Simulation summary

cyclo[CH2CH2CH2CH2CH2CH2]* + * → cyclo[CH2CH2CH2CH2CH2CH]* + H* over W(110) was studied in RPBE//rev-vdW-DF2 (remark: not checked against measurements), where its energy of reaction with all species adsorbed separately equals -0.21 eV.